Simulation summary

* monoclinic HfO2 (P21/c), Si on Hf's site next to Ti on Hf's site, charge -1, spin 1/2, about C1 symmetry, nucleus: Hf with 7 O at 2.05 to 2.25 Å, 3.33 Å from the atom with the most spin: DD-PBE0 on HSE06 geometries (remark: hardly checked against measurements for such a metal; the isotropic part lacks core polarization) Hf-177 isotropic HFCC 10.9 MHz, axial part (A∥ − A_iso)/2 of the ¹⁷⁷Hf hyperfine tensor -0.28 MHz